Simulation summary

Compound; Symmetry; Case; Functional; Remark; Result
stibnite Sb2S3; Pnma; B substituting for Sb (3-fold site), 1 in 24; r²SCAN+rVV10+SOC; doubtful: it includes the strain energy of another functional's geometry; substitutional energy 0.43 eV
tetragonal PtIr₃; P4/mmm; (110) face, 9.6 Å slab; DFT-r2SCAN; -; "mean distance to the closest neighbouring atom 2.652 angstrom; vertical distance between the film's topmost and bottommost nuclei 7.694 angstrom; shortest interatomic contact 2.605 angstrom"
tetragonal CuAuTiHf; P4mm; (110) face, 6.9 Å slab; r²SCAN+SOC; -; density of states within about 0.2 eV of the Fermi energy 0.728 states/eV per atom
monoclinic Pt₄Sc₂PrLaGe₄; C2/m; -; MACE-MPA-0 (machine-learned potential); -; "isotropic aggregate V_S 2.014 km s⁻¹; elastic-constant Debye temperature T_D 246.6 K"